Task: estimate the HSE06 on r2SCAN geometries result for an O atom (bonded to 1 Ga and 3 Zn; to 1 Ga and 2 Zn without the defect; 2.69 Å from the defect) at interstitial H (charge -1; as H on metal; nearest metals Ga at 1.6 Å, Zn at 1.8 Å, Ga at 2.9 Å, Ga at 3.2 Å and Zn at 3.2 Å) in a-GaZnO (Ga:Zn = 2:1) (remark: such values missed their lab check; a learned potential made the glass; usually not the lowest form at this charge; the sign means little, as η is near 1).
Answer: ¹⁷O NMR quadrupolar coupling parameter C_Q 3.65 MHz

Task: estimate the harmonic transition-state theory on optB88-vdW//rev-vdW-DF2 result for BH3* → BH2* + H* on Mo(110) already carrying 10.7 × 10¹⁴ O adatoms/cm² (slab area 1.12 × 10⁻¹⁴ cm² per cell) (remark: the same calculation in rev-vdW-DF2 missed its lab check on clean surfaces' barriers; the layer rearranges into a higher form than its reference, and a lower one may exist; the layer rearranges into a lower form than its reference; the layer has a lower arrangement that the search missed).
Answer: 300 °C reverse rate constant per site at unit coverages, log10(k/s⁻¹) 10.1

Task: estimate the harmonic transition-state theory on RPBE//rev-vdW-DF2 result for EtCp + O → cyclo[C(CH2CH2)CHCHCHCH] + OH (all species adsorbed on Ir(100)).
Answer: log₁₀(k1/s⁻¹), forward step, per site with θ = 1 for each adsorbed reactant, T = 200 °C -0.7, log₁₀(k1/s⁻¹), forward step, per site with θ = 1 for each adsorbed reactant, T = 300 °C 1.5, log₁₀(k1/s⁻¹), forward step, per site with θ = 1 for each adsorbed reactant, T = 400 °C 3.0 and 300 °C reverse rate constant per site at unit coverages, log10(k/s⁻¹) 1.1

Task: estimate the HSE06 on r2SCAN geometries result for an extra In atom in hydrogenated amorphous silicon carbonitride (SiCN:H) with 21% H (charge +1, mean over cells) (remark: not checked against measurements; the glass is a bond-switching model; the guest binds to a flaw of the glass in some cells; the glass settles at the lowest site, which raises the barrier; a lower path may be missing).
Answer: migration barrier over 10 Å from the lowest-energy site 3.03 eV